Task: estimate the revPBE result for orthorhombic BaO3Ti in Amm2, No. 38 ((100) plane strained biaxially by +2.4%).
Answer: computed VBM–CBM gap 2.7 eV
In experiments on BaO3Ti (P4mm), the band gap is 3.3 eV (n-type).

Q: What does MS2 give for SnGe in Fmmm?
A: The computed VBM–CBM gap is 0.0 eV.

Task: estimate the PBEsol result for cubic Co4CrTi in F-43m, No. 216 (under biaxial strain of -2.25% in the (001) plane, other dimensions fixed).
Answer: computed VBM–CBM gap 0.0 eV

Task: estimate the HSE06@PBE result for monoclinic S3Se5Sn4 in Cm, No. 8.
Answer: computed VBM–CBM gap 1.0 eV